Rh4AuGa3 (P4/mmm); DFT (r2SCAN); EFG V_zz (Au): -0.88 ×10²¹ V/m²; (V_xx − V_yy)/V_zz at the Au site: 0.00; modulus of the gold nuclear quadrupole coupling e²Qq/h: 11.7 MHz; highest pure quadrupole resonance frequency of gold: 5.84 MHz
Zr4Rh2N (Fd-3m); DFT (r2SCAN); position of the lowest plasmon resonance: 12.83 eV
La3YSb2 (Ibam); DFT (r2SCAN); Weiss temperature θ_W: 235 K
chromium gallium carbide (Cr2GaC) (P63/mmc); DFT (r2SCAN); Weiss temperature θ_W: -236 K